freestanding Hf0.5Zr0.5O2 membrane with (010) faces and 6 cation layers, derived from the monoclinic P21/c polymorph, Hf and Zr in alternate planes, with 1 × (O replaced by NH) on each face per 27 Å² cell
functional: one-shot HSE06 on r2SCAN+rVV10 orbitals and geometries
remark: not checked against measurements; sensitive to the arrangement of H; the k-mesh can miss a band edge
electron affinity E_vac − EC (bulk EC, avg. of both faces): 2.32 eV

isolated slab with 8 metal-atom layers built from bulk P42/nmc ZrO2 in the (112) orientation, indexed on a 3.6 × 3.6 × 5.2 Å cell, at -3% biaxial strain, bare
functional: r2SCAN+rVV10
remark: not checked against measurements; it may have no barrier to the lower form; only metastable; the k-mesh can miss a band edge
electron affinity E_vac − EC (bulk EC, avg. of both faces): 2.55 eV

a free-standing (110) film of 2 cation layers cut from tetragonal (P42/nmc) HfO2, indexed on a 3.6 × 3.6 × 5.2 Å cell, bare, held to its symmetry
functional: one-shot HSE06 on r2SCAN+rVV10 orbitals and geometries
remark: not checked against measurements; keeps its phase only while its symmetry is held; the k-mesh can miss a band edge
electron affinity E_vac − EC (bulk EC, avg. of both faces): 2.04 eV